compound & space group & method & remark & total magnetic moment per atom [μB per atom] \\
\hline
Gd$_{2}$CuO$_{4}$ (gadolinium cuprate) & #139 & r2SCAN+U & in its own antiferromagnetic order & 0.0 \\
CrOCl & Pmmn & r2SCAN+D3 & - & 1.0 \\